First-principles data

Formula & System & Method & Remark & Result \\
\hline
4H-SiC (P63mc) with Bi on 1.56% of the Si sites (7.6×10²⁰ cm⁻³) & periodic array of neutral dopants, site beside 4 C (quasi-cubic), at the undoped r2SCAN lattice, site symmetry 3m & r²SCAN & not checked against measurements; another form is close in energy, and other methods may prefer it & mean nearest-neighbor distance of Bi 2.188 Å; shortest nearest-neighbor distance of Bi 2.184 Å; longest nearest-neighbor distance of Bi 2.199 Å; displacement of Bi from the lattice site 0.03 Å; mean nearest-neighbor distance of the replaced atom in the undoped host 1.885 Å; mean linear lattice strain if the cell were freed 0.371 % \\
3C-SiC (space group F-43m) doped with 1.5×10²¹ cm⁻³ Bi occupying 3.12% of the C sites & r2SCAN cell size and shape kept as before doping, periodically spaced neutral dopants, local point group -43m & r²SCAN & not checked against measurements & mean nearest-neighbor distance of Bi 2.344 Å; displacement of Bi from the lattice site 0.00 Å; mean nearest-neighbor distance of the replaced atom in the undoped host 1.887 Å \\
3C-SiC (space group F-43m) with 1.56% of the C atoms replaced by Bi (7.6×10²⁰ cm⁻³) & r2SCAN cell size and shape kept as before doping, periodically spaced neutral dopants, local point group -43m & r²SCAN & not checked against measurements & mean nearest-neighbor distance of Bi 2.341 Å; displacement of Bi from the lattice site 0.00 Å; mean nearest-neighbor distance of the replaced atom in the undoped host 1.887 Å \\
3C-SiC (space group F-43m) with 0.926% of the C atoms replaced by Bi (4.5×10²⁰ cm⁻³) & r2SCAN cell size and shape kept as before doping, periodically spaced neutral dopants, local point group -43m & r²SCAN & not checked against measurements & mean nearest-neighbor distance of Bi 2.350 Å; displacement of Bi from the lattice site 0.00 Å; mean nearest-neighbor distance of the replaced atom in the undoped host 1.887 Å \\